monoclinic BiLaK2Se4 (No. 10) by HSE06 → calculated minimum direct band gap 2.55 eV
orthorhombic Te2SO7 (No. 31) by HSE06 → calculated minimum direct band gap 4.98 eV
orthorhombic ScCuCaTe3 (No. 63) by r2SCAN+rVV10 → calculated minimum direct band gap 0.67 eV
triclinic Pt2PbI6 (No. 2) by r2SCAN+rVV10 → calculated minimum direct band gap 1.33 eV